- Co2NiPt2 (R3m): hybrid DFT (HSE06) electronic density of states near the Fermi level (within about 0.2 eV) 0.458 states/eV per atom, electron spin polarization in an energy window around EF -46.30 %, largest local spin magnetic moment μ_spin 2.353 μ_B
- Sr2NaAuO4 (P4/mmm): DFT (r2SCAN) mean atomic volume 15 A^3/atom
- Mn2CoGe (#216), under an applied pressure of 8 GPa: DFT (LDA) electronic density of states near the Fermi level (within about 0.2 eV) 0.869 states/eV per atom, mean Fermi speed 1.323 10⁵ m/s, electron spin polarization in an energy window around EF 86.32 %, largest local spin magnetic moment μ_spin 2.350 μ_B
- BaLa2O2 (#139), (110) plane strained biaxially by +3%: DFT (r2SCAN) E_strained − E_unstrained 11.31 meV per atom, average in-plane normal stress (+ tensile, − compressive) 1.757 GPa
- KMg4PAs2 (#123): DFT-PBEsol (remark: doubtful) CBM effective mass 0.39 m_0
- ordered In0.5Al0.5Te (#140), initial space group C2/c: DFT (r2SCAN) ΔHf -0.5 eV atom⁻¹
- C6H6BIO2 (#2), under an applied pressure of 1.5 GPa: HSE06+D3 calculated minimum direct band gap 4.196 eV
- Ti2Co4InAl (#123): OFR2 calculated E_gap 0.0 eV
- GaAl3P2Sb2 (Amm2), -2% uniaxial strain along [001]: hybrid DFT (HSE06) calculated minimum direct band gap 1.133 eV, hole effective mass mh* harmonically averaged over directions 0.226 m_0, E_strained − E_unstrained 2.326 meV per atom, σ (uniaxial, tension positive) -1.484 GPa
- InBi (#129), (100) plane strained biaxially by +1.5%: PBEsol+D3(BJ) calculated E_gap 0.0 eV
- Ca2LiAuIn4 (#38), lattice parameters set to Sr2LiAuIn4 values: hybrid DFT (HSE06) electronic density of states near the Fermi level (within about 0.2 eV) 0.298 states/eV per atom
- Ba3Sr3Pb2SbGe3 (#5), (010) plane strained biaxially by +2%: HSE12s electronic density of states near the Fermi level (within about 0.4 eV) 0.468 states/eV per atom
- Ti2Mo5Co (#47), +2% uniaxial strain parallel to [100]: EAM (force field) mean atomic volume 16 A^3/atom
- C2H4N2NiO4 (#14): rVV10 (remark: not the ground state) ΔHf -0.8 eV atom⁻¹
- HgPbMg2Te4 (#12): DFT (r2SCAN) electronic density of states near the Fermi level (within about 0.2 eV) 0.192 states/eV per atom
- VCrP (P-31m): mBEEF (remark: doubtful: it includes the strain energy of another functional's geometry) ΔHf -0.1 eV atom⁻¹
- MgCdZn2TeSe3 (#6): GLLB-SC calculated minimum direct band gap 0.947 eV
- GeSe (P63/mmc), at 2 GPa: SCAN (remark: doubtful: it includes the strain energy of another functional's geometry) enthalpy difference with respect to the B1 phase 89.77 meV per atom
- Ga2AlPAs2 (#44): DFT (LDA) calculated E_gap 1.2 eV
- Sr3Ca3As4N2 (#189): PET-OMAD-S+D3(BJ) (machine-learned potential) bulk modulus B0 55 GPa
- BAlN2 (#29), (001) plane strained biaxially by +3%: TPSS CBM effective mass 0.66 m_0
- SrO (#194): hybrid DFT (HSE06) (remark: doubtful) bulk modulus B0 75 GPa [lab value: SrO (Fm-3m): bulk modulus 91 GPa]
- Pt2Cu3Au3 (#10), P2/m-type order, 53% pairs of dissimilar atoms: DFT (r2SCAN) mass per unit volume 16.26 g/cm^3, average nearest-neighbor distance ⟨dNN⟩ 2.668 angstrom, a 4.686 angstrom, unit-cell edge length b 2.784 angstrom, unit-cell edge length c 9.245 angstrom, conventional-cell β 97.09 °
- S (R-3), at 1.5 GPa: r2SCAN+rVV10 (remark: doubtful) CBM effective mass 0.77 m_0